rVV10 predicts that a 2D sheet of TeSe₂ [R-3m, #166] (1-layer slab) has a calculated smallest direct gap of 1.054 eV.

SCAN+rVV10 predicts that substitutional phosphorus on the selenium site (next to 1 Ga and 3 Ni) in GaNi₅Se₈ [I-4m2, #119] (1 out of 16) has a DOS near E_F (about ±0.4 eV) of 0.579 states/eV per atom.

r²SCAN gives ordered Ba₀.₅Ca₁.₅PdO₃ [C2, #5] a ΔH_f of -2.29 eV/atom.

r²SCAN gives Ti₅Ge₂Sb [I4/mcm, #140] a DOS near E_F (about ±0.4 eV) of 0.945 states/eV per atom.

r²SCAN gives SnLaO [P4/nmm, #129] a DOS near E_F (about ±0.4 eV) of 0.240 states/eV per atom.

r²SCAN gives substitutional selenium on the chlorine site in ordered InCl₀.₂₅I₀.₇₅ [Cmmm, #65] (1 out of 4) an a of 9.476 Å, a lattice constant b of 13.62 Å, a c of 4.829 Å, a doped-site bond distance d_avg, averaged over the 6 nearest neighbours of 3.066 Å and a relative change in volume per atom of -2.340 %.

HISS gives LaTeO₄F(010) [C2/m, #12] (7.6 Å thick film) a calculated smallest direct gap of 6.109 eV.

AM05 gives the (11-20) surface of Mg2HgZnTe4 [P3m1] (4.5 Å film) (remark: doubtful: it includes the strain energy of another functional's geometry) a specific surface energy of 0.25 J m-2.

HSE06 predicts that a neutral N interstitial in ScIn6GaN8 [Pm] (32-atom cell) has a maximum host-atom displacement Δr_max of 0.641 Å.

r2SCAN+D3(BJ) gives SnHfSe₄ [P-1, #2] a DOS near E_F (about ±0.4 eV) of 0.234 states/eV per atom, a G_H of 16.97 GPa, a Hill-averaged Young's modulus of 43.17 GPa and a Poisson's ratio ν_H in the Hill approximation of 0.272.

SevenNet-0 (machine-learned potential) gives Pb substituting for Bi in IrBiS [Pca21] (1 in 8) a substitution energy of 0.14 eV.

r²SCAN predicts that substitutional bismuth on the selenium site (site 2 of 2) in ordered Cd₀.₅Zn₀.₅S₀.₈Se₀.₂ [Cm, #8] (1 out of 4) (remark: doubtful) has a net spin magnetization integrated over the cell of 0.333 μB and a maximum site-projected spin moment of 0.087 μB.